| Compound | Space group | System | Method | Remark | Result |
|---|---|---|---|---|---|
| beta-Ga2O3 | C2/m | V_Ga, charge -1, spin 1, on the Ga site with 4 O at a mean 1.84 Å, about C2h symmetry, nucleus: Ga with 6 O at 1.97 to 2.03 Å, part of the defect, 3.72 Å from the atom with the most spin | PBEsol on HSE06 geometries | - | ⁶⁹Ga nuclear quadrupole coupling eQV_zz/h 18.9 MHz; Voronoi spin population of the atom -0.002 electrons |
| thermal ALD of Mo3Si on Si-terminated Mo3Si(110) from MoOCl4, then SiH4 | - | doses: 10 Pa for 2 s then 100 Pa for 10 s, with 5 s purges | a mean-field microkinetic model on optB88-vdW//rev-vdW-DF2 (worse than guessing on published processes) | this model missed its lab check; some by-products' volatility is assumed; saturation is unsure, as dense layers rebuild the surface; self-limited growth, off the film's composition; the amount may depend on the film's assumed reach | net number of Mo atoms deposited per unit area per cycle at 300 °C 1.2 atoms/nm²; net number of Si atoms deposited per unit area per cycle at 300 °C 2.4 atoms/nm²; net number of Mo atoms deposited per unit area per cycle at 400 °C 2.4 atoms/nm²; net number of Si atoms deposited per unit area per cycle at 400 °C 4.9 atoms/nm² |
| SiCl4 on GaAs(110) with every top Ga capped by one OH and every top As capped by one H | - | coverage 0.74 per nm², reacted: split into SiOHCl3 (with OH from the surface, unbound) and Cl (on Ga), 1 Si-Cl bond opened | RPBE-D3//r2SCAN+rVV10 | not checked against measurements; the surface is metastable, as it has a lower form; other products may be lower | reactive adsorption energy relative to the gas-phase molecule (negative = exothermic) -1.72 eV |
| lone Cu adatom at a step of W(110) whose edge runs along a close-packed row | - | - | r2SCAN+rVV10 | the slab's magnetism may be an artefact | E(step foot) − E(terrace) -0.507 eV |
| two paired substitutional Sc on Al sites at the 180° domain boundary on the (10-10) plane in wurtzite AlN | - | IDB* inversion domain boundary, zigzag, net defect charge 0e, x, y, z = (0.333, 0.667, 0) and (-0.667, -0.333, 0) in the nonpolar parent phase, one defect in every 93 Å² of boundary | r2SCAN on r2SCAN+rVV10 geometries | not checked against measurements | E_b to the domain wall (positive if attractive) 0.057 eV; magnitude of the energy change of the defect from one domain to the other 0.000 eV |
| OH-terminated α-cristobalite SiO2(101) (4.9 single silanols/nm²) | - | etch step (*O)3Si(OH) + H2O(g) + H2O(g) → (*O)2Si(OH)2 + *OH + H2O(g) (H2O breaking the Si-O back bond, with a second H2O as the proton's relay), A = 1.63 nm² per surface cell | r2SCAN+rVV10 | not checked against measurements; a better way to the gas may need less | E_des of the gaseous product 0.40 eV |
| amorphous InGaZnO4 (a-InGaZnO4) | - | Ga atom (bonded to 4 O; 2.79 Å from the defect) at interstitial H (charge -1; as a hydroxyl; nearest metals Zn at 2.4 Å, Zn at 2.5 Å, Zn at 2.6 Å, In at 2.6 Å and Ga at 2.8 Å) | r2SCAN meta-GGA | such values missed their lab check; a learned potential made the glass; it may ionize in a larger cell; metals trap two of the electrons, and in HSE06 such forms are almost never as stable as charge +1 | ⁷¹Ga C_Q 14.0 MHz; electric-field-gradient (EFG) asymmetry η 0.74 |
| Mo growth on the Mo(110) surface by thermal ALD with HMoCp(CO)3/CH3CH2I/H2 cycles | - | doses: 10 Pa for 2 s then 100 Pa for 10 s then 100 Pa for 10 s, with 5 s purges | a mean-field microkinetic model on RPBE//rev-vdW-DF2 (worse than guessing on published processes) | this model missed its lab check; the model has no sink for the precursor's carbon, so any that stays limits growth; no growth of Mo, with solid C favoured; that may be false, as this functional puts deposition too far uphill | net number of Mo atoms deposited per unit area per cycle at 200 °C 0.041 atoms/nm² |
| single gas-phase pair of neutral Sc and Co atoms | - | lowest state identified, atoms colliding head-on, vs. initial relative kinetic energy | scalar-relativistic LDA | not checked against measurements | internuclear separation at closest approach for E = 1 eV 1.333 Å; internuclear separation at closest approach for E = 3 eV 1.298 Å; internuclear separation at closest approach for E = 10 eV 1.212 Å; internuclear separation at closest approach for E = 30 eV 1.077 Å; internuclear separation at closest approach for E = 100 eV 0.876 Å; internuclear separation at closest approach for E = 300 eV 0.688 Å |
| freestanding ZrO2 membrane with (110) faces and 4 cation layers, derived from the centrosymmetric Pbcn polymorph | - | hkl in the 5.0 × 5.6 × 5.2 Å cell setting, 2 H2O/39 Å² adsorbed on each face | LDA on r2SCAN+rVV10 geometries | the same calculation in r2SCAN+rVV10 missed its lab check; the Pbcn crystal isn't quite a minimum; it may have no barrier to the lower form; only metastable | surface energy per unit area (mean of both faces, relative to the crystal and free H2O at 0 K) -0.2 J/m²; reaction energy per H2O taken up by the bare film (negative if exothermic) -1.983 eV |
| Ru(0001), with a quarter layer of O in hcp hollows (2×2) | - | surface O atom (bonded to 2 Ru, and to Si of the adsorbate; 0.5 Å above the adsorbate-free surface's top heavy atom) beside reacted SiMe2Cl2 (split into C2H6ClSi (on O and Ru) and Cl (on Ru)), coverage 0.99 per nm² | RPBE ΔSCF on r2SCAN+rVV10 geometries | its lab check passed, but had no case like this; other products may be lower | binding energy of the O 1s photoemission line (zero at the Fermi level, calibrated using one measured line) 530.60 eV |
| pristine TiN(100) | - | reaction [C2H3O2]* + RuCp2 → C5H5* + [C2H3O2]Ru(C5H5)* (RuCp2 = bis(cyclopentadienyl)ruthenium) at a full inhibitor layer of acetic acid (bound by AcOH → C2H3O2* + ½ H2; 5.6 per nm²), 1.78 nm² supercell, gas pressure 10 Pa | transition-state theory on optB88-vdW//r2SCAN+rVV10 | not checked against measurements; from a constrained structure, not a true saddle; with estimated vibrations | Arrhenius activation energy of the reaction from the adsorbed state at 250 °C 3.93 eV; log10(k/s⁻¹) from the adsorbed state at 250 °C -25.1; log10 of the reaction probability per impingement at T = 250 °C -36.4 |
| the reactant complex of the gas-phase protolysis TaCl5 + CH3CH(CH3)OH → Ta(CH3CH(CH3)O)Cl4 + HCl | - | singlet | PBE0-D3(BJ)//ωB97X-D3(BJ) | not checked against measurements | H(298 K) − ΣH(free reactants, 298 K) -91.7 kJ/mol |
| Si | - | Sb_Si, charge +1, atom: Si with 3 Si at 2.35 Å and 1 Sb at 2.56 Å, 2.6 Å from the defect | r2SCAN ΔSCF | such values missed their lab check; one k-point can split like atoms by about 0.3 eV; the frozen core may make Si's shifts 10 to 20% too large | Si 2p core-level binding energy shift from the defect-free crystal 0.59 eV; initial-state Si 2p binding-energy shift with respect to the pristine crystal 0.64 eV; ΔE_B(Si 2p) due to final-state effects (vs. the pristine host) -0.05 eV |
| a-InGaZnO (In:Ga:Zn = 2:1:2) | - | In atom (bonded to 6 O; 3.49 Å from the defect) at an O vacancy (charge +2; the missing O was bonded to 1 Ga and 3 Zn; nearest metals Ga at 2.1 Å, Zn at 2.2 Å, Zn at 2.3 Å, Zn at 2.7 Å and Zn at 3.2 Å) | HSE06 on r2SCAN geometries | such values missed their lab check, which had only other elements; a learned potential made the glass; includes a lasting rearrangement of the glass | ¹¹⁵In NQCC (C_Q) 159 MHz |
| an antiparallel bilayer of HfSe2 on GaSe in AbbA BaC stacking | - | sites lettered from the bottom, anions in capitals, strained to a common lattice | rev-vdW-DF2 | not checked against measurements; sensitive to the choice of valence shells | perpendicular distance between facing atomic planes of neighbouring layers 3.219 Å |